Simulation summary

CuNi$_4$Se$_5$ in Pmmn, orthorhombic | r²SCAN+rVV10 | average volume per atom: 16.6 A^3/atom
Bi$_2$Mn$_2$O$_7$ in Fd$\bar{3}$m, cubic | DFT (r2SCAN) | ρ: 8.19 g/cm3 | energy relative to the most stable decomposition products: 51 meV/atom | cohesive energy per atom: 4.46 eV atom⁻¹
L21 ScCo$_2$Si | DFT (r2SCAN) | modulus of elasticity in shear: 99 GPa | E: 248 GPa
Zn2AsI in I-42d | hybrid DFT (HSE06) | magnetic moment per atom: 0.00 μ_B/atom
CdBr$_2$Cl$_3$ (010) in P$\bar{1}$, triclinic | r²SCAN+rVV10 (remark: may be polar) | surface energy per unit area: 0.15 J/m2
Sr$_3$La$_2$Sb$_4$ in Pnma, orthorhombic | DFT (r2SCAN) | formation energy from the elements: -1.37 eV atom⁻¹
TiSi (titanium monosilicide) in Cmcm, orthorhombic | DFT (r2SCAN) | incompressibility: 155 GPa
Lu$_{12}$VMo$_4$ReFe$_{18}$ in P$\bar{3}$m1, trigonal | DFT (r2SCAN) | average volume per atom: 16.4 A^3/atom